1. Zn2CdTe3 in Cmc21: DFT (r2SCAN) hole mass (harmonic mean over directions) 0.268 m_e